First-principles data

## Hf3SiO8 in P-43m
G0W0 from r2SCAN (with r2SCAN's spin-orbit coupling added) results
computed min. direct gap (G0W0, incl. SOC): 6.61 eV
computed energy of the minimum direct gap above Eg in G₀W₀ with SO coupling: 0.04 eV

## interface between Mo(110) and LiCl(110)
r2SCAN+rVV10 results
remark: this method failed a lab check: a work of adhesion's change between two substrates
interface separation energy: 0.750 J/m²
min(W_sep, 2γ_metal): 0.750 J/m²
contact angle: 141 deg

## R3m KNO3(11-20) on Fm-3m PbTe(111), fit 2
r2SCAN+rVV10 with HSE06 band edges results
valence band offset (KNO3 relative to PbTe): -3.81 eV
conduction band offset (KNO3 relative to PbTe): 0.857 eV

## tetragonal BaTiO3(110) covered by TaBO4(100)
r2SCAN+rVV10 with HSE06 band edges results
valence band offset (TaBO4 relative to BaTiO3): 0.214 eV
conduction band offset (TaBO4 relative to BaTiO3): 2.22 eV

## InSe(0001) (P-6m2) contacted by Ti2InN(0001)
r2SCAN+rVV10 with HSE06 band edges results
remark: this method failed a lab check: a barrier's change between two metals on one substrate
n-SBH: 0.594 eV
p-SBH: 0.507 eV

## MgRh2O4(100) contacted by FeRh(100)
r2SCAN+rVV10 with HSE06 band edges results
remark: this method failed a lab check: a barrier's change between two metals on one substrate
n-SBH: 1.92 eV
p-SBH: 1.20 eV

## Al(100)/Nb5Se4(100) stack, lattice match 4
r2SCAN+rVV10 results
work of separation per unit area: 0.863 J/m²
shortest distance across the interface: 2.60 Å
work function difference (Al minus Nb5Se4): 0.266 eV

## Ti5Te4(110)/RbI(100) stack, lattice match 2
r2SCAN+rVV10 results
remark: this method failed a lab check: work of separation
work of separation per unit area: 0.315 J/m²